Computed values

Task: estimate the HSE06-D3//r2SCAN+rVV10 result for AlH3(NEtMe2) adsorbed on α-cristobalite SiO2(101) with 4.9 single silanols per nm² (coverage 0.61 per nm², intact) (remark: the same calculation in r2SCAN+rVV10 missed its lab check).
Answer: adsorption energy (negative if bound) -0.90 eV

Q: What does ωB97M-V//r2SCAN+rVV10 give for hydroxylated α-Al₂O₃(0001) (15.3 bridging OH per nm²) with adsorbed TiCl₄ (coverage 0.73 per nm², intact) (remark: not checked against measurements)?
A: The adsorption energy (negative if bound) is -1.33 eV.

Task: estimate the rev-vdW-DF2 result for BF3 adsorbed on Mo(110) (remark: this method missed its lab check).
Answer: adsorption energy (negative if bound) -0.65 eV and formation energy (against HF(g), BH3(g) and H2(g)) -4.80 eV

Q: What does RPBE//rev-vdW-DF2 give for Ru(0001) slab with adsorbed cyclo[C(C(CH₃)₂)CHCHC(CH₂)CHCH] (remark: the same calculation in rev-vdW-DF2 missed its lab check)?
A: The adsorption energy (negative if bound) is -1.54 eV and the formation energy (against CH4(g) and H2(g)) is 10.50 eV.

Q: What does r2SCAN+rVV10//rev-vdW-DF2 give for ZnCl₂ on Cu(111) (remark: the same calculation in rev-vdW-DF2 missed its lab check; some starts fell apart, so it may be short-lived)?
A: The adsorption energy (negative if bound) is -1.69 eV and the formation energy (against Zn(s), HCl(g) and H2(g)) is -2.42 eV.

Task: estimate the rev-vdW-DF2//r2SCAN+rVV10 result for O₃ on m-HfO₂(1̄11) bearing 2.3 singly coordinated OH, 2.3 bridging OH and 2.3 molecular H₂O per nm² (coverage 0.76 per nm², intact) (remark: not checked against measurements).
Answer: adsorption energy (negative if bound) -0.69 eV

Task: estimate the ωB97M-V//r2SCAN+rVV10 result for benzaldehyde adsorbed on β-Si3N4(0001) with 6.0 F and 6.0 NH per nm² (coverage 0.67 per nm², intact) (remark: not checked against measurements).
Answer: adsorption energy (negative if bound) -0.63 eV

Q: What does rev-vdW-DF2 give for SiHF₃ on Rh(211) (remark: this method missed its lab check; some starts fell apart, so it may be short-lived)?
A: The adsorption energy (negative if bound) is -0.22 eV and the formation energy (against HF(g), SiH4(g) and H2(g)) is -4.13 eV.

Task: estimate the RPBE-D3//r2SCAN+rVV10 result for BF₃ adsorbed on the clean, buckled-dimer Si(100)-p(2×2) surface (coverage 0.85 per nm², intact) (remark: the same calculation in r2SCAN+rVV10 missed its lab check; at best metastable, as a reacted form is lower in r2SCAN+rVV10).
Answer: adsorption energy (negative if bound) -0.21 eV

Task: estimate the optB88-vdW//rev-vdW-DF2 result for c-CH₂CH₂CH₂CH₂CH₂/Ir(211) (remark: the same calculation in rev-vdW-DF2 missed its lab check).
Answer: adsorption energy (negative if bound) -0.81 eV and formation energy (against CH4(g) and H2(g)) 2.67 eV

Task: estimate the rev-vdW-DF2 result for Ni(Me-amd)2 adsorbed on Ni-terminated δ-Ni2Si(100) (axes b < a < c) (Me-amd: N,N'-dimethylacetamidinate) (remark: this method missed its lab check).
Answer: adsorption energy (negative if bound) -4.35 eV and formation energy (against Ni(s), CH4(g), NH3(g) and H2(g)) 6.09 eV